crystal  symmetry  theory  remark  mean Nb-site bond distance (CN = 6) [Å]
NbPtS4  P2/m  PBE+D3(BJ)  -  2.470
W2Nb2S3Se5  Pm  PBE+D3(BJ)  -  2.533
Nb6C5N  C2/m  DFT-LDA  -  2.209
NbMoS4  P2/m  PBE+D3(BJ)  -  2.455
Ni4NbGe3  Pm  DFT-LDA  -  2.604
NbPtSe2Te2  P2/m  rev-vdW-DF2  -  2.678
NbSn3S6Se2  Cm  DFT (PBEsol)  -  2.499
Ta2W3NbC6  Cm  DFT (PBEsol)  -  2.233
ordered Ta0.6Nb0.4C  C2/m  DFT (PBE)  -  2.247
NbWCrN3  P3m1  DFT (r2SCAN)  not the ground state; doubtful  2.218
Hf2Ta3NbC6  Cm  DFT (PBE)  -  2.275
HfNbO4  P21/c  DFT (PBE)  -  2.057
BiNbSe4  Cm  DFT (PBE)  -  2.629
ordered NbSe0.25Te1.75  Pm  rev-vdW-DF2  -  2.782
GaNbS2Se2  Pm  PBE+D3(BJ)  -  2.533
La2Nb2O9  C2/m  DFT (PBEsol)  -  1.987
HfMoZrNbO8  P2  DFT (PBEsol)  -  2.002
NbSnS4  C2/m  rev-vdW-DF2  -  2.486
NbPtSe4  P21/m  rev-vdW-DF2  -  2.626
NbPtS2Se2  C2/m  r²SCAN+rVV10  -  2.554
Sr2NbRuO6  C2/m  DFT (PBEsol)  -  1.977